DFT results

We ran HSE06 ΔSCF on r2SCAN geometries on an O atom (neighbours Ga at 1.81 Å (which has 4 O), Zn at 1.96 Å (4 O), In at 2.00 Å (4 O); 2.56 Å from the defect) at an O vacancy (charge +2; the missing O was bonded to 2 In and 1 Zn; nearest metals In at 2.0 Å, In at 2.1 Å, Zn at 2.8 Å, Zn at 3.5 Å and Ga at 3.6 Å) in glassy InGaZnO<sub>4</sub> (remark: not checked against measurements; a learned potential made the glass; includes a lasting rearrangement of the glass; without the cell's charged background, about 0.2 eV higher per unit of positive charge) and found that its core-level O 1s binding-energy shift (relative to its element's mean in the defect-free film) is 0.35 eV.